TASK gives neutral Ar in an interstitial position in Sn3AgRh4Sr2 [P-4m2] (30-site supercell) a mean density of states in a window of roughly ±0.4 eV centred on E_F of 0.412 states/eV per atom.